At the HSE06 on r2SCAN+rVV10 geometries level, Pca2₁ HfO2 with Mg on 6.25% and Ta on 12.5% of the cation sites (0 GPa, one Hf26Ta4Mg2O64 quasirandom supercell, spatially uniform +P to −P switching, cross-plane oxygen motion through Pbcm) (remark: not checked against measurements) shows a switching barrier Eb of 196.8 meV per formula unit.